Computed values

[HSE06 (partly with r²SCAN force constants) + T-matrix and Boltzmann transport] Ge, point defect Na_Ge, 1×10²⁰ cm⁻³ defects in the -3 charge state, Na displaced on relaxation into an interstitial–vacancy-like pair, without phonon–carrier scattering (remark: the same calculation in r2SCAN missed its lab check on dopants that give free carriers; from a small supercell, whose images affect the defect strongly; rough, as an atom is too loosely held to be harmonic): lattice thermal conductivity at 300 K (free paths limited by boundaries to 20 nm) = 5.50 W/(m K), lattice thermal conductivity at 300 K (free paths limited by boundaries to 100 nm) = 8.96 W/(m K), lattice thermal conductivity at 300 K (free paths limited by boundaries to 1000 nm) = 13.5 W/(m K)
[G0W0@ωB97X-D3(BJ)//ωB97X-D3(BJ)] gaseous SiMe2(OtBu), name: (tert-butoxo)dimethylsilicon (remark: not checked against measurements): binding energy of occupied level 13 (counted from the highest, with levels of like energy grouped) = 14.8 eV, binding energy of occupied level 14 (counted from the highest, with levels of like energy grouped) = 15.6 eV, binding energy of occupied level 15 (counted from the highest, with levels of like energy grouped) = 16.5 eV, binding energy of occupied level 16 (counted from the highest, with levels of like energy grouped) = 19.0 eV, binding energy of occupied level 17 (counted from the highest, with levels of like energy grouped) = 22.0 eV, binding energy of occupied level 18 (counted from the highest, with levels of like energy grouped) = 22.5 eV
[r²SCAN+rVV10 on rescaled rev-vdW-DF2 geometries] outward diffusion of O at the Pt(111) surface, the most weakly bound atom of an adsorbed layer of 14.8 O atoms/nm² (7 per cell), with the others left on the surface, from its most stable site 2.15 to 4.3 Å deep to that up to 2.15 Å deep (remark: not checked against measurements; metastable, as a structure with a displaced host atom lies lower; the saddle leads to a state with a displaced host atom; not the effective barrier, as the route passes a lower minimum that would trap the atom): energy of the saddle point relative to the starting site (without zero-point energy) = 0.69 eV
[rev-vdW-DF2] reaction Rh(acac)3(g) + 9 N2H4(g) → Rh(s) + 6 CO(g) + 21/2 H2(g) + 9 N2(g) + 9 CH4(g), acac: acetylacetonate (remark: this method missed its lab check, putting depositions too far uphill): electronic reaction energy = -2.11 eV, reaction free energy with each gas at 1 bar (200 °C) = -22.25 eV, reaction free energy with each gas at 1 bar (300 °C) = -25.61 eV, reaction free energy with each gas at 1 bar (400 °C) = -28.98 eV
[r²SCAN with HSE06 band edges] MgZnO2 (#26), point defect Mo_Mg, ordered alloy, elemental reference states for all atomic chemical potentials (remark: an unsure finite-size correction; not checked against measurements): formation energy with Fermi level in mid gap = 2.60 eV, most stable charge with Fermi level in mid gap = 2 e
[PBEsol ΔSCF on r²SCAN+rVV10 geometries] TiN(100) (clean surface), C atom (in C9H21O3Ti; bonded to 3 H and C; one of 6 alike) of the adsorbed product of the step Ti(OiPr)4 → Ti(OiPr)3* + OiPr*, coverage 0.86 × 10¹⁴ cm⁻² (remark: not checked against measurements; not fully relaxed in its magnetic state; the product may have lower forms; the hole is probably overscreened in this small cell): core-level C 1s binding-energy shift (relative to C bonded to 3 H and C in gaseous Ti(OiPr)4, after adding the adsorbate-free surface's work function) = -1.22 eV
[r2SCAN] InGaZnO4 in a low-density amorphous state at 5.24 g/cm³, In atom (with a share of the trapped electrons; neighbours O at 2.10, 2.17, 2.20, 2.24 and 2.32 Å; nearest metal In at 2.86 Å; 1.98 Å from the defect) at an O vacancy with one H 2.6 Å away (charge -1; as H on metal; the missing O was bonded to 2 In and 2 Zn; the metals nearest to the vacant site are In at 1.6 Å, In at 2.0 Å, Zn at 2.2 Å, Zn at 2.3 Å and Ga at 3.4 Å) (remark: such values missed their lab check, which had only other elements; a learned potential made the glass; metals trap two of the electrons, and in HSE06 such forms are almost never as stable as charge +1): quadrupole coupling C_Q of ¹¹⁵In = 178 MHz, field-gradient asymmetry η = 0.77
[ωB97X-D3(BJ)] gas-phase reaction WO(CH3O)2F2 + CH3OH → WO(CH3O)3F + HF: reaction entropy at 298 K and 1 bar = -24.4 J/(mol K), zero-point contribution to the reaction enthalpy = -5.9 kJ/mol
[rev-vdW-DF2 with HSE06 band edges] Ga7AlAs8 (#216), point defect Be_Ga, chemically ordered alloy, 4a site, 4 As neighbors, mean bond length 2.46 Å, elemental reservoirs (remark: not checked against measurements): formation energy with Fermi level in mid gap = 0.04 eV, most stable charge with Fermi level in mid gap = -1 e
[LAK with a full core hole on r²SCAN geometries] amorphous In-Ga-Zn oxide (In:Ga:Zn = 1:4:1), O atom (of a hydroxyl; neighbours Zn at 2.01 Å (which has 4 O), Ga at 2.01 Å (5 O); H at 0.966 Å; 0.97 Å from the defect) at interstitial H (charge +1; as a hydroxyl; nearest metals Ga at 2.4 Å, Ga at 2.4 Å, Zn at 2.4 Å, Ga at 2.8 Å and Zn at 3.1 Å), 1 eV broadening, energy scale calibrated to ZnO's measured peak (remark: such values missed their lab check; a learned potential made the glass): onset of the O K-edge absorption (where the cross-section reaches 0.25 Mb) = 533.51 eV, centroid of the O K-edge absorption (over 528 to 548 eV) = 539.49 eV, peak energy of the O K-edge absorption (1st of 3 peaks) = 535.6 eV, peak energy of the O K-edge absorption (2nd of 3 peaks) = 539.0 eV, peak energy of the O K-edge absorption (3rd of 3 peaks) = 543.1 eV
[HSE06 ΔSCF on r²SCAN geometries] a-In–Ga–Zn–O with cation ratio In:Ga:Zn = 3:1:1, O atom (of a hydroxyl; neighbours Zn at 1.97 Å (which has 4 O), In at 2.17 Å (6 O), In at 2.60 Å (6 O); H at 0.975 Å; 0.98 Å from the defect) at interstitial H (charge -1; as a hydroxyl; nearest metals Zn at 2.4 Å, In at 2.6 Å, Ga at 2.6 Å, In at 2.7 Å and In at 2.9 Å) (remark: a learned potential made the glass; metals trap two of the electrons, and in HSE06 such forms are almost never as stable as charge +1; includes a lasting rearrangement of the glass; without the cell's charged background, about 0.2 eV higher per unit of positive charge): core-level O 1s binding-energy shift (relative to its element's mean in the defect-free film) = 1.22 eV
[DD-r²SCAN] α-quartz SiO2, nearest-neighbor Al_Si–F_i pair, lowest-energy configuration for each charge state (remark: not checked against measurements): relaxation volume (charge -1, Fermi level at the valence band top) = 35.1 Å³, relaxation volume (charge -1, Fermi level at the conduction band bottom) = 14.5 Å³